According to PBEsol, NbTi₂Zr₂N₅ in No. 71 (biaxially strained by +3% in the (100) plane) has a mean density of states in a window of roughly ±0.2 eV centred on E_F of 0.386 states/eV per atom, an E_strained − E_unstrained of 30.32 meV atom⁻¹ and a mean biaxial stress (tension positive) of 15.26 GPa.
At the PBEsol level, WTa₂C₃ in No. 12 (uniaxial strain ∥ [010]: +2.4%, transverse dimensions constant) shows an average nearest-neighbor distance of 2.196 angstrom, a shortest Ta–X distance (X in the first shell) of 2.194 angstrom and a longest Ta bond length in the first coordination shell of 2.243 angstrom.
According to PBE, Hf₂SnSrO₆ in No. 123 has an atomic volume of 14 A^3/atom.
At the MACE-MPA-0 (machine-learned potential) level, CaHfAg7Hg3 in Pm shows a lowest optical-branch frequency at the BZ center (negative for an imaginary mode) of 30.44 1/cm.
At the PBEsol level, hcp Pd in P63/mmc shows a mean density of states in a window of roughly ±0.2 eV centred on E_F of 2.437 states/eV per atom.
At the PBE level, Hf₂CN in No. 12 (ordered variant in R3̄m) shows a mean density of states in a window of roughly ±0.4 eV centred on E_F of 0.229 states/eV per atom and a ΔE relative to the C2/m configuration of -7.311 meV atom⁻¹.
According to PBE, NaLiS2 in P63/mmc (+1.6% uniaxial strain along [1-100]) has a computed minimum direct band gap of 0.935 eV.
At the GFN1-xTB (tight binding) level, WMo3S4Se4 in Pm (+2% biaxial strain in the (001) plane) (remark: doubtful: it relaxed to a cell whose proportions differ from the given one's by over 8%) shows an atomic volume of 19 A^3/atom.